Simulation summary

Compound & Symmetry & Case & Functional & Remark & ¹⁷O principal hyperfine coupling constant (smallest in magnitude) [MHz] & Oxygen-17 hyperfine interaction tensor eigenvalue with the middle absolute value [MHz] & ¹⁷O principal hyperfine coupling constant (largest in magnitude) [MHz] & Core-polarization contribution to the ¹⁷O isotropic hyperfine coupling constant [MHz] \\
\hline
monoclinic ZrO2 & P21/c & vanadium (V, which isn't a vacancy) on Zr's site, charge -2, spin 3/2, about C1 symmetry, nucleus: O with 2 Zr at 1.97 to 2.09 Å and 1 V at 2.05 Å, 2.05 Å from the atom with the most spin & HSE06 hybrid DFT & - & 1.79 & 3.56 & 4.03 & -0.15 \\
monoclinic HfO2 & P21/c & F on O's site next to Lu on Hf's site, charge +1, spin 1/2, on the O site with 3 Hf at a mean 2.08 Å, about C1 symmetry, nucleus: O with 3 Hf at 2.04 to 2.16 Å, 2.83 Å from the atom with the most spin & HSE06 hybrid DFT & - & 0.48 & 0.79 & -18.8 & 5.38 \\
rutile GeO2 & P42/mnm & Ga on Ge's site, charge 0, spin 1/2, about Cs symmetry, nucleus: O with 3 Ge at 1.87 to 1.93 Å, 2.6 Å from the atom with the most spin, mean of 2 alike & HSE06 hybrid DFT & - & 2.53 & 2.90 & -12.4 & 3.84 \\
cubic magnesium oxide & No. 225 & pair made of gallium on the magnesium site and gallium on the magnesium site (Ga$_\text{Mg}$–Ga$_\text{Mg}$), charge -1, spin 1/2, about C2h symmetry, nucleus: O with 5 Mg at 2.07 to 2.14 Å and 1 Ga at 2.16 Å, 2.16 Å from the atom with the most spin, mean of 2 alike & HSE06 hybrid DFT & this charge is never the stable one & -43.6 & -43.6 & -62.0 & 4.15 \\
bixbyite In2O3 & Ia-3 & vanadium (V, which isn't a vacancy) on In's site, charge +1, spin 1/2, on the In site with 6 O at a mean 2.19 Å, about C2 symmetry, nucleus: O with 1 V at 1.92 Å and 3 In at 2.26 to 2.31 Å, 1.92 Å from the atom with the most spin, mean of 2 alike & HSE06 hybrid DFT & - & 4.77 & -6.87 & 7.21 & -0.12 \\
ordered Hf$_{0.5}$Zr$_{0.5}$O$_{2}$ & No. 7 & pair made of tantalum on the hafnium site and yttrium on the hafnium site (Ta$_\text{Hf}$–Y$_\text{Hf}$), polar orthorhombic phase, Hf and Zr in alternate (001) planes, charge +1, spin 1/2, about C1 symmetry, nucleus: O with 2 Hf at 2.06 to 2.11 Å and 1 Zr at 2.18 Å, 2.71 Å from the atom with the most spin & HSE06 hybrid DFT & a lower, rearranged state exists & 0.84 & 1.05 & -21.1 & 6.15 \\
HfSiO4 & I41/amd & P on Si's site next to Ti on Hf's site, charge -2, spin 1/2, about C1 symmetry, nucleus: O with 1 P at 1.57 Å, 1 Hf at 2.10 Å and 1 Ti at 2.55 Å, 2.55 Å from the atom with the most spin & HSE06 hybrid DFT & - & -4.94 & -5.09 & -7.28 & 0.01 \\
antiferrodistortive strontium titanate & - & pair made of magnesium on the titanium site and hydrogen at an interstitial site (Mg$_\text{Ti}$–H$_\text{i}$), charge 0, spin 1/2, about C1 symmetry, nucleus: O with 2 Ti at 1.95 to 1.98 Å and 3 Sr at 2.61 to 2.77 Å, 2.68 Å from the atom with the most spin & HSE06 hybrid DFT & this charge is never the stable one; some of the distortion may be the host's own & 0.26 & 0.50 & -26.9 & 7.77 \\
α-Al2O3 & R-3c & Ca on Al's site next to Si on Al's site, charge -1, spin 1/2, about C1 symmetry, nucleus: O with 3 Al at 1.79 to 1.91 Å, 2.3 Å from the atom with the most spin & HSE06 hybrid DFT & this charge is never the stable one & -76.0 & -76.2 & -108 & 7.26 \\
wurtzite zinc oxide & - & pair made of nitrogen on the oxygen site and lithium at an interstitial site (N$_\text{O}$–Li$_\text{i}$), charge +1, spin 1/2, about Cs symmetry, nucleus: O with 4 Zn at 1.93 to 2.00 Å, 3.14 Å from the atom with the most spin & HSE06 hybrid DFT & - & -5.11 & -5.13 & -24.8 & 5.46 \\
beta-gallium oxide & No. 12 & pair made of calcium on the gallium site and lithium on the gallium site (Ca$_\text{Ga}$–Li$_\text{Ga}$), charge 0, spin 1/2, on the Ga site with 4 O at a mean 1.84 Å and the Ga site with 6 O at a mean 2.00 Å, about C1 symmetry, nucleus: O with 1 O at 1.31 Å, 1 Ga at 2.18 Å and 1 Ca at 2.43 Å, with the most spin & HSE06 hybrid DFT & - & 41.7 & 45.2 & -237 & 77.2 \\